Calculated properties

crystal; space group; theory; root-mean-square Fermi velocity [10⁵ m/s]; plasma frequency along a [eV]; plasma frequency along b [eV]; plasma frequency along c [eV]
Ba₂Ti₃Nb₅O₁₂; P4mm; r²SCAN; 2.79; 2.47; 2.47; 1.41